Calculated properties

Formula  Symmetry  Case  Theory  Remark  Bulk modulus [GPa]  experimental value
Cd2AsBr  R3m, rhombohedral  -  optB88-vdW  doubtful: the cell is unstable against strain in DFT  33  -
In$_{2}$GaP$_{2}$As  I-4m2, No. 119  -  MACE-MPA-0 (machine-learned potential)  -  64  -
wurtzite indium antimonide  -  -  PET-MAD-S 1.6+D3(BJ) (machine-learned potential)  -  45  InSb (zincblende, F-43m): bulk modulus = 47.4 GPa
YScLa$_{2}$O$_{6}$  P-3m1, No. 164  -  SevenNet-0 (machine-learned potential)  -  107  -
WNb  Pm-3m, No. 221  pressurized to 4 GPa  PBE  -  252  -
ScHfC$_{2}$  R-3m, No. 166  -  SevenNet-0 (machine-learned potential)  -  216  -
In$_{5}$BP$_{6}$  Cm, No. 8  -  PET-OMat-S (machine-learned potential)  -  67  -
TlGaPAs  Pmm2, No. 25  -  MACE-MPA-0 (machine-learned potential)  -  58  -
LiIn  Pm-3m  -  PBEsol  -  36  bulk modulus = 46 GPa (β-brass type, high-pressure phase, zero-pressure value from fit)
HfTiCN  P3m1, No. 156  -  PET-OMAD-S (machine-learned potential)  -  235  -
SnPbGe$_{2}$  P-4m2, No. 115  -  MACE-MPA-0 (machine-learned potential)  -  36  -
CoNi$_{2}$Sn$_{6}$  I4/mmm, No. 139  -  SevenNet-0 (machine-learned potential)  -  83  -